Computed values

Formula, Space group, Functional, Remark, Electron effective mass [m_e]
tetragonal Cu2CrS4, No. 121, rVV10, doubtful: the gap is so narrow that the bands may be inverted, 1.55
rhombohedral CsIBr2, No. 166, r2SCAN, -, 0.87
tetragonal Mg4SeSTe2, No. 82, SCAN+rVV10, -, 0.22
Sn2Ge2S3Se5, Pm, MVS, -, 0.49
K6Na6BiSb3, Cm, PBEsol, doubtful: the gap is so narrow that the bands may be inverted, 0.07
monoclinic Hf2TiSnS8, No. 10, r²SCAN+D3(BJ), -, 0.53
InGa2AlO6, R-3, PBEsol, -, 0.26
tetragonal NaLi3Be4Sb4, No. 107, MGGAC, -, 0.34
monoclinic InAlGa3BP6, No. 8, r²SCAN-L, -, 0.24
orthorhombic HgZnSe2, No. 31, mTASK, -, 0.10
triclinic HfZrGe2O8, No. 2, r²SCAN+rVV10, -, 0.50
Cd2Ge2P3As, C2, r²SCAN+rVV10, -, 0.08